DFT results

compound & space group & case & theory & remark & surface energy [J m⁻²] \\
\hline
Cs3PtO4 & I4/mmm & (100) surface, 16.8 Å film & HSE06 hybrid DFT & doubtful: it includes the strain energy of another functional's geometry & 0.30 \\
(100) Ca$_2$CdSb$_2$ surface & Pnma & 10.7 Å thick film & GGA-PBEsol & - & 0.46 \\
(11$\bar{2}$0) Nb$_4$B$_2$SnGe surface & P$\bar{6}$m2 & 4.9 Å thick film & r2SCAN meta-GGA & - & 2.47 \\
(110) Ta$_3$Nb$_4$Rh surface & P4/mmm & 6.9 Å thick film & HSE06 hybrid DFT & doubtful: it includes the strain energy of another functional's geometry & 2.53 \\
(11$\bar{2}$0) wurtsalt ZnZrN$_2$ surface & P3m1 & 8.2 Å thick film & DFT-LDA & doubtful: it includes the strain energy of another functional's geometry & 1.74 \\
(100) MgGaNO surface & Pca2$_1$ & 5.6 Å thick film & r2SCAN meta-GGA & - & 1.59 \\
(110) Y$_5$Cu$_4$Al surface & P4/mmm & 4.9 Å thick film & PET-OMat-S (machine-learned potential) & - & 0.86 \\
(010) SrCF surface & C2/m & 10.2 Å thick film & HSEsol & doubtful: it includes the strain energy of another functional's geometry & 0.68 \\